Simulation summary

crystal & symmetry & system & functional & remark & result \\
\hline
BaZnCdGa2 & C2 & - & r2SCAN+D4 & - & calculated band gap 0.0 eV \\
Co3 O8 Tl2 & No. 12 & - & PBEsol+DMFT & - & largest lasting magnetic moment of any d shell in the paramagnetic regime 0.478 μ_B; largest unscreened (instantaneous) d-shell local moment 1.310 μ_B; quasi-particle mass in units of the bare band mass 1.637 \\
Ba1 C2 Fe2 & No. 139 & - & r2SCAN & - & mean density of states in a window of roughly ±0.4 eV centred on EF 0.684 states/eV per atom \\
Ca2 Cu3 Mg1 Sn4 & No. 21 & Ni replacing Cu (8-fold site), 1 in 9 & PBEsol & - & substitution energy 0.0 eV \\
ordered Sn0.4375Ge0.125Si0.4375 & No. 3 & neutral missing Sn atom (site 1 of 5), 32-atom cell, from the pure elements & PET-OMat-S (machine-learned potential) & doubtful: a label or description may not fit the structure that was computed & formation energy 1.7 eV \\
Cu2 Ge1 S2 Se1 & No. 9 & - & PBEsol & - & E_form -0.3 eV/atom \\
Hf1 Si1 W1 & No. 62 & - & PBEsol & - & volume per atom 16 Å³/atom \\
Co4 Ir3(101) & No. 139 & 7.9 Å film & r2SCAN & - & mean density of states in a window of roughly ±0.2 eV centred on EF 0.967 states/eV per atom; near-EF spin polarization -36.29 %; largest local magnetic moment (spin contribution) 2.207 μ_B \\
Al5 As1 P2 Sb2 & No. 44 & - & MN12-SX & - & calculated band gap 1.4 eV \\
Ag1 Bi2 Pt1(10-10) & No. 164 & 11.5 Å film & r2SCAN & - & mean density of states in a window of roughly ±0.2 eV centred on EF 0.406 states/eV per atom \\
calcium chloride & No. 60 & Na replacing Ca, 1 in 8 & r2SCAN & - & total spin moment ms of the cell 1 μ_B; largest local magnetic moment (spin contribution) 0.128 μ_B \\
ordered Hf0.25Ti0.75Si(010) & No. 26 & 10.1 Å film & HSE06 & doubtful: it includes the strain energy of another functional's geometry & surface energy σ 2.6 J m⁻² \\
As2 Be2 P1 Sb1 Si2 & No. 1 & - & MACE-MPA-0 (machine-learned potential) & - & volume per atom 20 Å³/atom \\
N2 S2 Sr5(010) & No. 12 & 9.7 Å film & LDA & - & conduction band minimum below the vacuum level 2.6 eV \\
Ga3AlNP3 & P3m1 & neutral Al-on-Ga antisite (next to 3 N and 1 P), 32-atom cell & r2SCAN & - & calculated E_gap (HOMO-LUMO) 0.000 eV \\
Mo2 Si1 & No. 140 & neutral interstitial O atom, 24-atom cell & PBEsol & - & mean density of states in a window of roughly ±0.4 eV centred on EF 0.654 states/eV per atom \\